Relaxed structures from a DFT study of an O vacancy near the interface of HfO2 on Ge(001)

They can include metastable forms and reference structures, such as a clean host or a free molecule. Learned potentials proposed many of the starting structures, and made any amorphous part.

A periodic cell (Ge88H4Hf37O85, charge +1, net moment 1 μB), relaxed in r2SCAN:
214
Lattice="11.3521 0 0 0 11.3521 0 -0.0988 -0.4446 27.7928" pbc="T T T"
Ge 11.044 8.877 0.406
Ge 0.419 2.526 0.505
Ge 8.147 5.566 0.534
Ge 5.854 8.005 0.504
Ge 2.716 0.075 0.596
Ge 5.123 3.297 0.637
Ge 8.712 0.081 0.653
Ge 3.328 5.091 0.682
Ge 9.829 7.088 1.651
Ge 7.076 9.855 1.71
Ge 4.232 1.431 1.932
Ge 1.298 9.95 1.935
Ge 10.098 1.467 2.041
Ge 1.512 4.148 1.977
Ge 4.229 6.95 1.986
Ge 6.935 4.137 2.05
Ge 11.287 5.651 3.136
Ge 8.483 8.46 3.23
Ge 5.666 11.266 3.207
Ge 2.763 8.463 3.263
Ge 8.512 2.8 3.361
Ge 0.004 -0.043 3.487
Ge 2.804 2.71 3.464
Ge 5.656 5.644 3.49
Ge 7.089 1.298 4.699
Ge 9.928 4.285 4.715
Ge 1.35 7.012 4.66
Ge 4.228 9.888 4.681
Ge 4.222 4.173 4.824
Ge 7.1 7.103 4.784
Ge 9.871 9.838 4.752
Ge 1.409 1.355 4.907
Ge 5.683 2.733 6.148
Ge 2.757 5.614 6.137
Ge 11.313 8.412 6.129
Ge 2.851 -0.094 6.213
Ge 8.463 -0.091 6.163
Ge 11.299 2.822 6.193
Ge 8.5 5.657 6.172
Ge 5.63 8.489 6.16
Ge 4.187 7.033 7.543
Ge 4.274 1.352 7.609
Ge 9.874 1.353 7.571
Ge 1.381 4.227 7.617
Ge 7.083 4.184 7.562
Ge 9.911 7.044 7.614
Ge 1.383 9.823 7.565
Ge 7.055 9.88 7.617
Ge 11.295 -0.103 8.949
Ge 5.598 5.585 8.938
Ge 5.669 -0.052 9.049
Ge 2.83 2.787 8.987
Ge 8.481 2.773 9.003
Ge 11.299 5.618 9.037
Ge 2.771 8.407 8.999
Ge 8.498 8.472 9.025
Ge 1.365 1.339 10.32
Ge 7.035 6.999 10.334
Ge 9.917 4.158 10.443
Ge 4.201 9.847 10.373
Ge 7.088 1.38 10.472
Ge 4.227 4.209 10.459
Ge 1.327 7.048 10.471
Ge 9.924 9.894 10.491
Ge 2.735 -0.091 11.725
Ge 5.638 8.424 11.742
Ge 0.011 2.701 11.825
Ge 2.704 5.577 11.841
Ge 8.429 5.583 11.768
Ge 8.559 0.022 11.909
Ge 5.661 2.785 11.891
Ge 11.299 8.459 11.968
Ge 4.121 1.32 13.142
Ge 4.146 7.037 13.137
Ge 7.071 9.892 13.14
Ge 7.222 4.087 13.329
Ge 1.335 4.15 13.317
Ge 9.834 6.933 13.27
Ge 1.401 9.961 13.339
Ge 10.006 1.383 13.43
Ge 5.748 5.708 14.328
Ge 5.477 -0.192 14.439
Ge 10.796 5.083 14.494
Ge 8.195 8.251 14.545
Ge 3.151 8.783 14.54
Ge 2.624 2.52 14.657
Ge 9.145 3.264 14.77
Ge 0.214 0.143 14.909
O 6.618 7.311 14.851
O 4.396 9.954 15.272
H 6.23 0.576 15.553
O 1.479 1.359 15.576
H 11.203 5.485 15.901
O 5.43 5.309 16.039
O 3.601 2.868 16.067
O 2.608 8.468 16.166
O 8.506 8.605 16.274
O 2.769 5.574 16.354
O 10.809 10.955 16.389
O 8.231 5.824 16.528
O 8.997 2.959 16.559
O 0.038 8.093 16.826
Hf 6.324 7.021 16.927
O 4.174 0.534 17.361
O 5.993 2.981 17.397
Hf 3.907 4.386 17.412
Hf 1.821 7.014 17.377
O 4.678 7.834 17.498
Hf 3.945 9.725 17.534
O 2.026 10.606 17.541
O 8.015 0.56 17.554
Hf 7.655 4.153 17.629
Hf 9.7 6.97 17.604
Hf 2.318 1.298 17.71
O 6.089 10.188 17.68
Hf 6.065 1.027 17.841
O 0.121 5.898 17.912
O 2.097 3.319 18.002
Hf 0.177 9.791 18.006
Hf 8.103 9.827 18.036
Hf 9.716 1.541 18.434
O 6.085 5.511 18.436
O 7.516 7.755 18.395
O 0.44 1.039 18.582
O 9.836 8.522 18.813
O 9.778 10.841 18.818
O 8.756 5.48 18.941
O 2.759 5.674 18.914
O 1.889 8.348 18.895
O 10.675 3.339 18.999
Hf 0.898 4.488 19.108
O 8.23 2.885 19.155
O 4.003 9.886 19.596
O 4.388 3.643 19.735
O 5.68 0.835 19.777
O 2.719 1.24 19.833
Hf 7.001 6.5 19.935
O 7.625 10.13 20.007
O 0.582 10.151 20.08
Hf 9.363 4.095 20.489
O 5.993 8.117 20.535
Hf 0.867 0.651 20.636
O 10.086 1.193 20.57
O 10.937 5.681 20.587
Hf 5.701 10.193 20.724
O 1.834 4.026 20.831
Hf 3.566 5.219 20.814
Hf 2.461 9.014 20.776
Hf 4.417 2.024 20.871
Hf 9.405 10.406 20.946
O 8.112 5.526 21.322
O 5.533 5.694 21.349
O 3.321 7.191 21.267
O 10.769 3.396 21.828
O 9.447 8.531 21.884
O 8.241 3.078 22.016
O 2.031 10.84 21.989
Hf 10.896 6.895 22.105
O 4.135 9.445 22.082
O 5.329 0.356 22.216
O 0.944 8.351 22.211
O 8.27 0.124 22.275
O 10.868 -0.174 22.368
O 3.104 1.94 22.448
Hf 5.127 7.645 22.37
O 5.389 3.19 22.47
Hf 9.758 1.79 22.742
Hf 1.202 3.787 22.747
Hf 6.92 4.496 22.654
O 6.693 9.234 22.7
O 3.205 4.665 22.782
Hf 3.588 -0.015 23.341
O 0.689 5.646 23.35
O 6.757 6.659 23.346
O 0.459 1.953 23.52
O 9.517 6.429 23.464
Hf 0.6 9.915 23.519
Hf 8.299 8.182 23.689
Hf 6.785 -0.178 23.773
Hf 3.994 3.276 24.05
O 4.624 7.475 24.32
O 9.556 3.385 24.439
O 10.284 9.076 24.399
O 2.418 10.022 24.371
O 9.136 0.931 24.553
O 7.338 4.496 24.637
O 4.986 10.449 24.584
O 6.602 1.655 24.706
O 1.956 3.675 24.758
O 3.212 1.411 24.903
O 7.902 9.86 24.9
O 4.835 4.699 25.128
O 0.219 -0.131 25.206
Hf 9.334 5.341 25.163
Hf 6.041 6.293 25.334
Hf 1.216 1.687 25.368
Hf 1.522 5.761 25.392
O 8.072 6.989 25.483
O 2.157 7.602 25.484
Hf 3.695 8.908 25.533
Hf 8.173 2.448 25.588
Hf 9.662 10.637 25.603
O 11.047 5.766 26.037
O 5.197 7.83 26.646
O 11.229 2.532 26.659
O 8.565 4.159 26.907
H 0.245 8.086 26.867
O 8.465 0.637 26.951
H 5.53 2.451 27.029
O 2.514 5.187 26.996
O 3.366 9.958 27.207
O 1.594 0.92 27.559
O 6.661 6.085 27.605
O 9.812 9.818 27.566

A periodic cell (Ge88H4Hf37O85, charge +2), relaxed in r2SCAN:
214
Lattice="11.3521 0 0 0 11.3521 0 -0.0988 -0.4446 27.7928" pbc="T T T"
Ge 0.345 2.452 0.521
Ge 5.871 7.916 0.527
Ge 11.132 8.732 0.498
Ge 2.64 0.083 0.598
Ge 5.092 3.257 0.6
Ge 3.265 5.051 0.623
Ge 8.155 5.506 0.551
Ge 8.826 11.233 0.702
Ge 9.834 7.001 1.702
Ge 7.086 9.769 1.718
Ge 4.214 1.392 1.904
Ge 1.469 4.102 1.948
Ge 6.92 4.065 2.029
Ge 4.206 6.883 1.97
Ge 1.316 9.915 1.989
Ge 10.098 1.368 2.093
Ge 11.301 5.599 3.178
Ge 5.673 11.229 3.182
Ge 2.793 8.422 3.28
Ge 8.494 8.402 3.254
Ge 2.799 2.677 3.435
Ge 8.496 2.731 3.36
Ge 5.652 5.581 3.468
Ge 0.028 11.254 3.546
Ge 7.083 1.242 4.7
Ge 9.928 4.214 4.717
Ge 1.373 6.971 4.672
Ge 4.262 9.845 4.685
Ge 4.223 4.122 4.804
Ge 7.103 7.038 4.773
Ge 9.88 9.785 4.771
Ge 1.447 1.323 4.911
Ge 5.69 2.694 6.138
Ge 2.796 5.577 6.133
Ge -0.014 8.373 6.136
Ge -0.015 2.79 6.192
Ge 8.527 5.621 6.171
Ge 5.67 8.45 6.159
Ge 2.896 11.23 6.217
Ge 8.483 11.226 6.162
Ge 7.097 4.152 7.536
Ge 4.223 6.998 7.534
Ge 1.417 9.79 7.549
Ge 4.318 1.314 7.624
Ge 9.906 1.325 7.554
Ge 1.428 4.194 7.611
Ge 9.948 7.007 7.622
Ge 7.099 9.839 7.613
Ge -0.009 -0.121 8.933
Ge 5.655 5.575 8.935
Ge 5.73 -0.095 9.046
Ge 2.88 2.761 8.998
Ge 8.528 2.775 8.967
Ge 0.02 5.602 9.03
Ge 2.817 8.386 8.979
Ge 8.544 8.452 9.038
Ge 1.42 1.293 10.311
Ge 7.075 6.991 10.349
Ge 7.176 1.357 10.42
Ge 4.283 4.202 10.448
Ge 9.969 4.158 10.404
Ge 4.257 9.799 10.354
Ge 1.403 7.032 10.472
Ge 9.985 9.878 10.489
Ge 2.821 -0.131 11.703
Ge 0.046 2.678 11.761
Ge 5.747 2.75 11.815
Ge 8.545 5.638 11.753
Ge 5.654 8.387 11.772
Ge 8.638 0.033 11.904
Ge 2.783 5.578 11.867
Ge 0.042 8.469 11.967
Ge 4.209 1.312 13.056
Ge 7.083 9.93 13.078
Ge 1.349 4.118 13.223
Ge 7.321 4.072 13.188
Ge 4.206 6.997 13.253
Ge 9.921 7.009 13.313
Ge 1.532 9.921 13.347
Ge 10.143 1.361 13.437
Ge 5.94 5.686 14.27
Ge 5.514 -0.169 14.426
Ge 2.79 2.608 14.505
Ge 10.892 5.123 14.478
Ge 8.255 8.406 14.542
Ge 9.226 3.304 14.625
O 6.828 7.265 14.716
Ge 3.201 8.733 14.689
Ge 0.446 0.158 14.918
O 4.413 10.006 15.283
O 1.812 1.329 15.501
O 3.983 3.406 15.464
H 6.278 0.546 15.552
H -0.012 5.429 15.887
O 5.903 5.321 16.016
O 2.973 5.84 16.227
O 2.591 8.539 16.324
O 8.067 8.837 16.289
O 8.928 3.01 16.412
O 11.035 10.874 16.365
O 8.5 5.96 16.708
Hf 6.659 7.19 16.852
O 11.288 7.914 17.124
Hf 4.122 4.551 17.18
O 8.001 0.506 17.341
O 4.297 0.615 17.339
O 5.001 8.071 17.275
O 5.855 3.059 17.374
Hf 1.805 6.918 17.45
Hf 7.537 4.24 17.455
Hf 4.067 9.826 17.568
Hf 2.357 1.241 17.744
O 2.61 3.268 17.704
O 2.066 10.631 17.69
O 0.402 1.913 17.857
O 0.238 5.552 17.86
Hf 6.181 1.172 17.969
Hf 9.692 1.702 18.052
Hf 0.226 9.748 18.101
Hf 8.177 9.926 18.176
O 6.107 10.3 18.224
O 5.917 5.611 18.343
Hf 9.825 6.822 18.257
O 7.706 7.722 18.566
Hf 0.935 3.911 18.711
O 9.891 -0.208 18.773
O 2.813 5.622 18.78
O 8.004 2.655 18.918
O 8.386 5.245 19.001
O 1.753 8.318 18.967
O 9.874 8.788 18.98
O 10.383 3.41 19.092
O 3.928 9.91 19.599
O 2.472 1.354 19.829
O 5.636 0.937 19.858
Hf 6.797 6.43 19.936
O 4.368 3.661 19.968
O 0.59 10.417 20.127
O 10.385 6.266 20.184
O 7.784 10.299 20.153
Hf 8.996 3.933 20.467
O 5.964 8.145 20.518
O 1.473 4.167 20.634
Hf 5.75 10.218 20.61
Hf 3.373 5.246 20.711
Hf 2.417 9.034 20.766
O 10.348 1.261 20.921
Hf 4.37 2.018 20.976
Hf 9.668 10.511 20.955
O 3.268 7.228 21.247
Hf 1.046 0.768 21.271
O 7.867 5.428 21.344
O 5.335 5.703 21.403
O 10.405 3.817 21.894
O 9.412 8.596 21.943
O 7.954 2.974 22.016
Hf 10.671 6.968 21.973
O 4.18 9.497 22.041
O 0.87 8.255 22.082
O 2.06 10.651 22.147
O 5.363 0.359 22.255
O 2.914 1.698 22.348
O 8.423 0.188 22.432
Hf 5.056 7.69 22.356
Hf 0.901 3.98 22.632
O 2.945 4.53 22.615
O 10.968 10.859 22.567
O 5.183 3.08 22.659
Hf 6.692 4.475 22.714
O 6.695 9.26 22.722
Hf 9.572 1.864 22.808
O 0.424 1.938 23.134
O 0.574 5.807 23.323
O 6.657 6.71 23.321
Hf 3.644 -0.104 23.407
O 9.366 6.414 23.399
Hf 0.688 9.585 23.627
Hf 8.236 8.199 23.675
Hf 6.796 -0.189 23.756
Hf 3.666 3.312 24.042
O 4.537 7.487 24.316
O 2.562 9.829 24.343
O 9.552 3.432 24.44
O 10.355 8.845 24.532
O 7.22 4.637 24.627
O 9.853 0.989 24.735
O 1.609 3.692 24.656
O 5.043 10.536 24.695
O 2.916 1.412 24.843
O 7.23 1.535 24.765
O 8.044 9.937 24.85
O 4.651 4.715 24.982
Hf 9.172 5.391 25.111
Hf 0.88 1.59 25.178
O 0.462 -0.391 25.275
Hf 5.967 6.286 25.281
Hf 1.334 5.753 25.388
O 7.96 7.056 25.48
O 2.041 7.583 25.548
Hf 3.641 8.804 25.641
Hf 9.826 10.472 25.626
Hf 8.678 2.267 25.859
O 10.887 5.767 26.051
O 10.968 2.359 26.682
O 5.167 7.749 26.688
O 8.575 4.127 26.913
O 2.408 5.08 26.927
O 8.651 0.435 27.005
H 5.494 2.413 26.993
H 0.396 7.921 27.003
O 3.296 9.931 27.248
O 1.506 0.913 27.554
O 6.678 6.021 27.621
O 9.912 9.635 27.603

A periodic cell (Ge88H4Hf37O85, charge +2), relaxed in HSE06:
214
Lattice="11.3521 0 0 0 11.3521 0 -0.0988 -0.4446 27.7928" pbc="T T T"
Ge 0.38 2.463 0.52
Ge 8.149 5.516 0.539
Ge 5.867 7.957 0.508
Ge 11.084 8.775 0.467
Ge 2.701 0.049 0.599
Ge 5.093 3.257 0.662
Ge 3.294 5.051 0.711
Ge 8.774 11.298 0.692
Ge 9.825 7.011 1.694
Ge 7.077 9.79 1.733
Ge 4.218 1.383 1.949
Ge 1.476 4.093 1.991
Ge 4.233 6.909 1.99
Ge 1.315 9.91 1.963
Ge 10.1 1.39 2.076
Ge 6.929 4.09 2.052
Ge 11.29 5.606 3.18
Ge 5.673 11.229 3.216
Ge 2.782 8.425 3.278
Ge 8.485 8.408 3.256
Ge 8.505 2.747 3.363
Ge 2.791 2.666 3.473
Ge 5.658 5.601 3.49
Ge 0.021 11.257 3.522
Ge 7.085 1.258 4.707
Ge 9.915 4.229 4.729
Ge 1.361 6.979 4.672
Ge 4.239 9.849 4.697
Ge 4.218 4.133 4.816
Ge 7.096 7.056 4.796
Ge 9.874 9.793 4.764
Ge 1.416 1.316 4.927
Ge 5.683 2.704 6.146
Ge 2.771 5.582 6.137
Ge 11.326 8.381 6.137
Ge 11.307 2.793 6.205
Ge 8.507 5.624 6.186
Ge 5.643 8.459 6.175
Ge 2.87 11.228 6.229
Ge 8.471 11.228 6.163
Ge 4.191 7.004 7.544
Ge 4.289 1.327 7.619
Ge 9.874 1.324 7.569
Ge 1.394 4.205 7.617
Ge 7.08 4.153 7.559
Ge 9.926 7.018 7.618
Ge 1.393 9.793 7.567
Ge 7.068 9.857 7.62
Ge 11.316 -0.114 8.945
Ge 5.617 5.574 8.939
Ge 2.847 2.771 8.992
Ge 8.491 2.757 8.999
Ge -0.032 5.601 9.037
Ge 2.787 8.386 9.001
Ge 8.52 8.461 9.026
Ge 5.689 -0.072 9.053
Ge 1.384 1.32 10.315
Ge 7.05 6.996 10.324
Ge 9.933 4.142 10.427
Ge 4.218 9.826 10.366
Ge 7.11 1.363 10.467
Ge 4.241 4.198 10.452
Ge 1.344 7.033 10.474
Ge 9.944 9.884 10.486
Ge 2.763 -0.103 11.715
Ge 8.462 5.597 11.737
Ge 5.659 8.418 11.741
Ge 0.027 2.688 11.805
Ge 2.73 5.573 11.848
Ge 8.595 0.024 11.912
Ge 5.679 2.773 11.873
Ge -0.019 8.468 11.969
Ge 4.135 1.319 13.123
Ge 4.168 7.039 13.143
Ge 7.087 9.9 13.123
Ge 1.345 4.129 13.287
Ge 7.232 4.113 13.263
Ge 9.85 6.952 13.251
Ge 1.429 9.975 13.344
Ge 10.046 1.385 13.431
Ge 5.787 5.721 14.317
Ge 5.505 -0.174 14.429
Ge 10.809 5.087 14.46
Ge 8.213 8.272 14.533
Ge 3.18 8.793 14.544
Ge 2.651 2.529 14.637
Ge 9.128 3.294 14.676
O 6.662 7.31 14.806
Ge 0.272 0.166 14.937
O 4.424 9.971 15.242
H 6.267 0.588 15.535
O 1.541 1.374 15.585
O 3.721 2.989 15.915
H 11.22 5.44 15.88
O 5.509 5.328 16.023
O 2.648 8.476 16.164
O 2.822 5.604 16.318
O 8.464 8.612 16.265
O 8.9 3.013 16.424
O 10.876 10.935 16.395
O 8.27 5.854 16.517
O 0.073 8.064 16.813
Hf 6.404 7.051 16.903
Hf 3.96 4.397 17.345
O 4.206 0.57 17.368
O 5.992 2.994 17.423
Hf 1.849 7.006 17.36
O 4.755 7.874 17.449
Hf 4.008 9.742 17.52
O 8.061 0.57 17.602
Hf 7.664 4.162 17.609
Hf 9.745 6.937 17.599
O 2.069 10.589 17.553
O 6.126 10.23 17.686
Hf 2.336 1.252 17.799
Hf 6.1 1.042 17.879
O 2.171 3.293 17.936
O 0.162 5.859 17.884
Hf 0.215 9.757 18.022
Hf 8.143 9.827 18.065
O 6.115 5.538 18.409
O 7.542 7.774 18.413
Hf 9.74 1.51 18.52
O 0.461 1.027 18.63
O 9.868 8.513 18.763
O 8.778 5.48 18.921
O 2.791 5.647 18.885
O 1.893 8.318 18.888
O 9.817 10.812 18.871
O 10.699 3.326 18.985
O 8.259 2.899 19.129
Hf 0.951 4.445 19.061
O 4.031 9.871 19.581
O 5.69 0.833 19.807
O 4.428 3.631 19.802
O 2.732 1.231 19.875
Hf 7.01 6.507 19.928
O 7.637 10.151 20.027
O 0.666 10.14 20.073
Hf 9.39 4.114 20.477
O 10.081 1.186 20.597
O 10.954 5.675 20.579
O 6.019 8.124 20.551
Hf 0.881 0.625 20.683
Hf 5.71 10.195 20.737
O 1.837 4.036 20.813
Hf 3.576 5.214 20.799
Hf 2.488 9.007 20.755
Hf 4.45 2.024 20.93
Hf 9.386 10.429 21.013
O 8.126 5.536 21.299
O 5.544 5.693 21.349
O 3.349 7.189 21.255
O 10.783 3.383 21.823
O 9.469 8.538 21.892
O 8.263 3.104 21.998
O 2.054 10.825 22.012
Hf 10.913 6.883 22.101
O 4.16 9.451 22.069
O 0.969 8.327 22.184
O 8.299 0.164 22.349
O 5.344 0.356 22.254
O 10.906 -0.193 22.358
Hf 5.133 7.648 22.364
O 3.114 1.93 22.472
O 5.412 3.172 22.543
Hf 6.936 4.508 22.643
Hf 1.205 3.788 22.735
O 6.719 9.259 22.708
Hf 9.749 1.817 22.779
O 3.206 4.647 22.767
O 6.767 6.703 23.319
Hf 3.604 -0.032 23.368
O 0.698 5.64 23.355
O 0.468 1.951 23.517
O 9.524 6.418 23.457
Hf 0.646 9.881 23.496
Hf 8.315 8.169 23.684
Hf 6.778 -0.219 23.817
Hf 3.972 3.297 24.065
O 4.635 7.474 24.318
O 2.47 9.933 24.337
O 9.519 3.363 24.438
O 10.347 9.028 24.393
O 9.377 0.891 24.629
O 7.317 4.609 24.602
O 5 10.454 24.619
O 6.815 1.576 24.825
O 1.934 3.668 24.758
O 3.186 1.395 24.915
O 7.976 9.86 24.896
O 4.813 4.704 25.148
Hf 9.291 5.331 25.148
O 0.328 -0.211 25.215
Hf 6.055 6.283 25.306
Hf 1.194 1.66 25.36
Hf 1.495 5.726 25.421
O 8.078 7.009 25.478
O 2.176 7.549 25.558
Hf 3.692 8.858 25.561
Hf 9.76 10.544 25.624
Hf 8.383 2.29 25.723
O 11.015 5.726 26.033
O 11.123 2.404 26.675
O 5.215 7.806 26.664
O 8.57 4.125 26.912
H 0.294 7.957 26.942
O 8.559 0.51 27.005
O 2.448 5.098 27.031
H 5.475 2.402 27.052
O 3.347 9.943 27.212
O 1.583 0.908 27.592
O 6.697 6.068 27.622
O 9.863 9.698 27.607

A periodic cell (Ge88H4Hf37O85, charge +2), relaxed in HSE06:
214
Lattice="11.3521 0 0 0 11.3521 0 -0.0988 -0.4446 27.7928" pbc="T T T"
Ge 0.354 2.434 0.531
Ge 5.877 7.913 0.531
Ge 11.127 8.725 0.509
Ge 2.643 0.07 0.609
Ge 5.084 3.253 0.618
Ge 3.26 5.041 0.635
Ge 8.158 5.503 0.553
Ge 8.834 11.219 0.698
Ge 9.833 6.991 1.714
Ge 7.09 9.764 1.724
Ge 4.211 1.383 1.916
Ge 1.468 4.089 1.96
Ge 6.922 4.062 2.034
Ge 4.21 6.876 1.973
Ge 1.317 9.905 2
Ge 10.1 1.356 2.098
Ge 11.3 5.59 3.184
Ge 5.677 11.223 3.187
Ge 2.795 8.412 3.284
Ge 8.493 8.395 3.261
Ge 2.799 2.668 3.445
Ge 8.498 2.724 3.36
Ge 5.653 5.575 3.472
Ge 0.031 11.246 3.554
Ge 7.086 1.236 4.702
Ge 9.928 4.206 4.721
Ge 1.375 6.962 4.675
Ge 4.264 9.837 4.687
Ge 4.225 4.115 4.808
Ge 7.102 7.033 4.779
Ge 9.88 9.777 4.775
Ge 1.446 1.316 4.921
Ge 5.692 2.687 6.139
Ge 2.797 5.569 6.135
Ge -0.013 8.365 6.138
Ge -0.016 2.785 6.197
Ge 8.528 5.614 6.174
Ge 5.67 8.446 6.163
Ge 2.899 11.222 6.221
Ge 8.485 11.22 6.164
Ge 7.097 4.145 7.537
Ge 4.222 6.993 7.534
Ge 1.417 9.782 7.549
Ge 4.32 1.308 7.626
Ge 9.906 1.319 7.555
Ge 1.429 4.189 7.614
Ge 9.948 7.002 7.624
Ge 7.1 9.834 7.614
Ge -0.009 -0.128 8.931
Ge 5.655 5.569 8.933
Ge 5.732 -0.099 9.048
Ge 2.881 2.757 8.998
Ge 8.528 2.77 8.968
Ge 0.022 5.598 9.031
Ge 2.817 8.38 8.979
Ge 8.545 8.448 9.039
Ge 1.419 1.287 10.307
Ge 7.075 6.985 10.345
Ge 7.178 1.352 10.422
Ge 4.283 4.199 10.447
Ge 9.968 4.154 10.402
Ge 4.258 9.794 10.351
Ge 1.403 7.029 10.473
Ge 9.985 9.874 10.489
Ge 2.82 -0.137 11.699
Ge 8.548 5.636 11.748
Ge 0.043 2.673 11.756
Ge 5.746 2.748 11.812
Ge 5.655 8.382 11.768
Ge 8.64 0.029 11.904
Ge 2.783 5.575 11.866
Ge 0.043 8.467 11.966
Ge 4.208 1.309 13.05
Ge 7.083 9.925 13.072
Ge 1.345 4.112 13.215
Ge 7.32 4.072 13.18
Ge 4.206 6.997 13.251
Ge 9.918 7.009 13.31
Ge 1.532 9.918 13.344
Ge 10.144 1.359 13.434
Ge 5.946 5.691 14.266
Ge 5.509 -0.178 14.418
Ge 2.778 2.598 14.497
Ge 10.885 5.116 14.47
Ge 8.252 8.402 14.54
Ge 9.217 3.3 14.618
O 6.834 7.259 14.711
Ge 3.201 8.731 14.69
Ge 0.447 0.154 14.913
O 4.406 10.006 15.268
H 6.282 0.531 15.541
O 1.801 1.329 15.486
O 3.956 3.402 15.463
H -0.02 5.417 15.882
O 5.897 5.324 16.007
O 2.958 5.841 16.222
O 2.597 8.537 16.323
O 8.071 8.836 16.279
O 8.912 3.014 16.399
O 11.047 10.864 16.353
O 8.494 5.963 16.711
Hf 6.661 7.192 16.847
O -0.056 7.912 17.125
Hf 4.11 4.551 17.16
O 7.992 0.515 17.346
O 4.288 0.617 17.337
O 5.013 8.089 17.258
O 5.85 3.065 17.374
Hf 1.803 6.92 17.45
Hf 7.527 4.246 17.458
Hf 4.067 9.834 17.562
Hf 2.342 1.246 17.744
O 2.604 3.271 17.711
O 2.066 10.637 17.691
O 0.393 1.927 17.842
O 0.237 5.554 17.86
Hf 6.167 1.174 17.967
Hf 9.683 1.712 18.046
Hf 0.227 9.747 18.1
Hf 9.823 6.826 18.25
Hf 8.176 9.934 18.174
O 6.104 10.313 18.227
O 5.926 5.62 18.332
O 7.701 7.728 18.56
Hf 0.93 3.915 18.711
O 9.885 -0.196 18.771
O 2.82 5.626 18.772
O 8.005 2.672 18.912
O 9.864 8.797 18.946
O 8.383 5.253 19.002
O 1.746 8.322 18.967
O 10.38 3.41 19.092
O 3.929 9.903 19.592
O 2.445 1.367 19.827
O 5.622 0.944 19.854
Hf 6.796 6.439 19.931
O 4.36 3.666 19.985
O 7.783 10.308 20.148
O 0.583 10.42 20.125
O 10.375 6.29 20.184
Hf 8.993 3.942 20.464
O 5.972 8.152 20.528
O 1.46 4.204 20.631
Hf 5.749 10.224 20.6
Hf 3.369 5.253 20.706
Hf 2.42 9.034 20.761
O 10.349 1.267 20.929
Hf 4.371 2.022 20.986
Hf 9.66 10.535 20.962
Hf 1.04 0.761 21.274
O 7.855 5.43 21.337
O 3.273 7.235 21.253
O 5.333 5.715 21.399
O 10.4 3.819 21.894
O 9.42 8.61 21.946
O 7.955 2.99 22.014
Hf 10.671 6.982 21.972
O 4.187 9.507 22.031
O 0.874 8.258 22.08
O 2.059 10.643 22.148
O 5.368 0.361 22.251
O 2.923 1.678 22.347
O 8.431 0.204 22.431
Hf 5.06 7.7 22.357
Hf 0.897 3.996 22.628
O 2.941 4.513 22.602
O 10.976 10.871 22.562
O 5.185 3.08 22.66
Hf 6.685 4.488 22.711
O 6.7 9.268 22.734
Hf 9.572 1.883 22.812
O 0.427 1.955 23.126
O 0.572 5.814 23.33
O 6.654 6.716 23.317
Hf 3.652 -0.116 23.404
O 9.367 6.43 23.398
Hf 0.696 9.597 23.616
Hf 8.241 8.209 23.675
Hf 6.802 -0.181 23.758
Hf 3.665 3.313 24.038
O 4.552 7.506 24.322
O 2.575 9.806 24.339
O 9.556 3.437 24.449
O 10.368 8.859 24.528
O 1.609 3.698 24.648
O 7.225 4.654 24.62
O 9.877 1 24.739
O 5.054 10.569 24.694
O 2.909 1.42 24.835
O 7.26 1.537 24.772
O 8.062 9.949 24.843
O 4.659 4.722 24.954
Hf 9.17 5.397 25.105
Hf 0.876 1.597 25.165
O 0.473 -0.386 25.265
Hf 5.973 6.293 25.275
Hf 1.331 5.74 25.406
O 7.958 7.064 25.47
O 2.06 7.557 25.59
Hf 9.839 10.477 25.624
Hf 3.633 8.789 25.66
Hf 8.7 2.265 25.869
O 10.881 5.767 26.053
O 10.983 2.349 26.695
O 5.17 7.742 26.697
O 8.577 4.132 26.914
O 2.403 5.04 26.933
O 8.666 0.426 27.008
H 5.475 2.407 27.007
H 0.397 7.901 27.022
O 3.302 9.929 27.259
O 1.504 0.89 27.583
O 6.697 6.035 27.635
O 9.916 9.626 27.604
